DFT results

- La2O(CN2)2 in C2/c, no. 15: r²SCAN E_hull 0.0 meV atom⁻¹, cohesive energy 6.48 eV atom⁻¹, density ρ 4.96 g/cm³
- potassium beryllium plutonium chloride (KBe2PuCl8) in R-3, no. 148: HSE theoretical band gap 3.61 eV
- strontium lanthanum bismuth oxide (Sr4La2Bi3O2) in I4/mmm, no. 139: r2SCAN+rVV10 mean net atomic charge of Sr from Bader analysis 1.39 e, mean net atomic charge of La from Bader analysis 1.60 e, mean net atomic charge of Bi from Bader analysis -1.93 e, mean net atomic charge of O from Bader analysis -1.48 e
- iron cobalt phosphide (FeCoP2) in P21/m, no. 11: r²SCAN elastic stiffness C11 462 GPa, elastic stiffness C12 108 GPa, elastic stiffness C13 113 GPa, elastic stiffness C22 356 GPa, elastic stiffness C23 140 GPa, elastic stiffness C33 400 GPa
- Sb16S3 in R-3m, no. 166: r2SCAN+rVV10 σ_abs/V for a small spherical nanoparticle in water at λ = 400–700 nm 7.8 μm²/μm³, σ_abs/V for a small spherical nanoparticle in water at λ = 700–1350 nm 2.5 μm²/μm³
- mercury plutonium chloride (Hg2PuCl8) in P-1, no. 2: r2SCAN+rVV10 number of electrons in occupied 5d states per Hg atom 9.9, Hg 5d-band center vs. VBM (occupied states) -5.43 eV, number of electrons in occupied 6d states per Pu atom 2.2, number of electrons in occupied 5f states per Pu atom 4.9, Pu 5f-band center vs. VBM (occupied states) -1.22 eV, number of electrons in occupied 3p states per Cl atom 5.4
- potassium praseodymium promethium selenide (K3Pr2PmSe6) in C2/m, no. 12: r2SCAN+rVV10 shortest Pm–Se bond length 2.96 Å, shortest Pr–Se bond length 2.99 Å, shortest K–Se bond length 3.29 Å
- sodium vanadium telluride (NaVTe2) in C2/m, no. 12: r2SCAN+rVV10 absolute value of the nuclear quadrupole coupling constant of vanadium 7.06 MHz, highest NQR transition frequency for V 1.40 MHz, zz component of the Te electric-field-gradient tensor in its principal axis system 12.0 ×10²¹ V/m², Te-site field-gradient asymmetry parameter 0.82